DFT results

According to harmonic transition-state theory on rev-vdW-DF2, the reaction Co(acac)3* → Co(acac)2* + acac* on Co/Si-terminated CoSi(100) precovered with 2.6 CH3 per nm² (1.56 nm² cell, acac: acetylacetonate) (remark: this method missed its lab check on clean surfaces' barriers; the surface itself rearranges; any barrier to entering the layer is left out; DFT didn't follow the whole path; an earlier saddle may be higher; may be too fast, as any rise to the separated fragments isn't counted) has a common logarithm of the reaction probability per surface collision from the gas phase at 300 °C, layer blocking not included of -2.5.
At the harmonic transition-state theory on RPBE//rev-vdW-DF2 level, the reaction Ni(CH2CHCH2)(Cp)* → Ni(CH2CCH2)(Cp)* + H* on Ni-terminated δ-Ni2Si(100) (axes b < a < c) precovered with 2.9 N(CH3)2 per nm² (surface cell area 1.05 nm²) (remark: the layer rearranges into a higher form than its reference, and a lower one may exist; may be too fast, as any rise to the separated fragments isn't counted) shows a common logarithm of the reaction probability per surface collision from the gas phase at 300 °C, layer blocking not included of -29.5.